Calculated properties

When Ti3Ge2 (P4/mbm) is calculated with r2SCAN, the crystal density is 6.00 g/cm3, the decomposition energy (negative if stable) is 45 meV atom⁻¹, the cohesive energy is 5.06 eV atom⁻¹ and the electronic density of states at the Fermi level N(EF) is 0.66 per eV per atom.